First-principles data

Task: estimate the B3LYP-D4/C-PCM result for the aqueous cleavage of the Si-N bond of Si(OPO(OH)2)(OH)2-NHSiH3 (a cluster model of nitride in phosphoric acid) by OH⁻ (3 additional explicit water molecules, 1 M etchant, associative mechanism) (remark: this method missed its lab check; ωB97M-V's Si-N barriers are far below those from measured etch rates).
Answer: free energy rise between the two structures that determine the ωB97M-V barrier (25 °C) 63.2 kJ/mol

Q: What does B3LYP-D4/C-PCM give for hydrolytic Si–N scission mediated by aqueous H₃PO₄ in a Si(NH₂)₃-N(SiH₃)₂ cluster representing silicon nitride (3 additional explicit water molecules, 1 M etchant, associative mechanism) (remark: this method missed its lab check; probably overstates the barrier, as another protonated group would leave first; ωB97M-V's Si-N barriers are far below those from measured etch rates)?
A: The free energy rise between the two structures that determine the ωB97M-V barrier (25 °C) is 83.5 kJ/mol.

Q: What does B3LYP-D4/C-PCM give for the oxidation of the Si–H bond in the silicon cluster model Si(SiH₃)₃–H by aqueous H₂SO₅ (3 extra waters included explicitly, relative to the preassociated etchant at 1 M, single-step oxidation path) (remark: this method missed its lab check; B3LYP-D4 and ωB97M-V disagree, so the saddle may be misplaced)?
A: The free energy rise between the two structures that determine the ωB97M-V barrier (25 °C) is 99.7 kJ/mol.

Task: estimate the B3LYP-D4/C-PCM result for the NH₃-aided aqueous reaction of water with the SiO₂ model cluster Si(OSiH₃)₂(OH)-OSiH₃ that breaks the Si–O bond (3 additional explicit water molecules, 1 M etchant, associative mechanism) (remark: this method missed its lab check).
Answer: free energy rise between the two structures that determine the ωB97M-V barrier (25 °C) 61.4 kJ/mol

Task: estimate the B3LYP-D4/C-PCM result for the aqueous oxidation of the Si-H bond of Si-H at a corner of a ten-atom cage cut from silicon and capped with H, as on a (111) face (a cluster model of silicon) by HO2⁻ (3 further explicit waters, etchant at 1 mol/L, multistep oxidation) (remark: this method missed its lab check).
Answer: free energy rise between the two structures that determine the ωB97M-V barrier (25 °C) 83.5 kJ/mol

Task: estimate the B3LYP-D4/C-PCM result for the oxidation of the Ge–Si bond in the SiGe cluster model GeH(GeH₃)(SiH₃)-SiH₃ by H₂O₂ in aqueous solution (3 extra explicit H2O, [etchant] = 1 M, multistep oxidation pathway) (remark: this method missed its lab check; ωB97M-V's barriers for Ge and SiGe are far above those from measured etch rates).
Answer: free energy rise between the two structures that determine the ωB97M-V barrier (25 °C) 126.2 kJ/mol

Task: estimate the B3LYP-D4/C-PCM result for the aqueous oxidation of the Si-Sb bond of SiH2(OH)-SbH2 (a cluster model of antimony-doped silicon) by peracetic acid (3 extra explicit H2O, [etchant] = 1 M, multistep oxidation pathway) (remark: this method missed its lab check; B3LYP-D4 and ωB97M-V disagree, so the saddle may be misplaced).
Answer: free energy rise between the two structures that determine the ωB97M-V barrier (25 °C) 53.5 kJ/mol

Task: estimate the B3LYP-D4/C-PCM result for the splitting of the silicon model compound Si(OH)₃-SiH₂OH at the Si-Si bond by the OH⁻ anion in water (3 additional explicit water molecules, 1 M etchant, associative mechanism) (remark: this method missed its lab check).
Answer: free energy rise between the two structures that determine the ωB97M-V barrier (25 °C) 58.1 kJ/mol